DFT results

Task: estimate the r2SCAN with a full core hole result for an O atom (neighbours In at 2.04 Å (which has 5 O), In at 2.12 Å (5 O), In at 2.27 Å (6 O); 3.03 Å from the defect) at an O vacancy (charge +2; the missing O was bonded to 4 In; nearest metals In at 2.6 Å, In at 2.7 Å, In at 2.7 Å, In at 2.8 Å and Zn at 3.4 Å) in amorphous InZnO_x (In/Zn = 1/1) (1 eV smearing, energy calibration from the experimental ZnO peak position) (remark: such values missed their lab check; a learned potential made the glass; includes a lasting rearrangement of the glass).
Answer: O K-edge absorption threshold (taken at a cross-section of 0.25 Mb) 531.06 eV, center of mass of the O K-edge XAS spectrum between 528 and 548 eV 538.20 eV, location of the 1st of 3 maxima in the O K-edge absorption cross-section 532.5 eV, energy of the 2nd of 3 peaks in the O K-edge XANES 535.5 eV and photon energy at the 3rd of 3 O K-edge absorption maxima 537.7 eV

Task: estimate the r2SCAN with half a core hole result for an O atom (neighbours Zn at 2.00 Å (which has 4 O), Zn at 2.02 Å (5 O), In at 2.11 Å (6 O), In at 2.19 Å (6 O)) in amorphous In-Zn oxide (In:Zn = 2:1) (defect-free, quenched sample 1, 1 eV broadening, energy scale calibrated to ZnO's measured peak) (remark: such values missed their lab check; a learned potential made the glass).
Answer: O K-edge absorption threshold (taken at a cross-section of 0.25 Mb) 531.45 eV, center of mass of the O K-edge XAS spectrum between 528 and 548 eV 538.71 eV, location of the 1st of 3 maxima in the O K-edge absorption cross-section 532.8 eV, energy of the 2nd of 3 peaks in the O K-edge XANES 536.9 eV and photon energy at the 3rd of 3 O K-edge absorption maxima 540.8 eV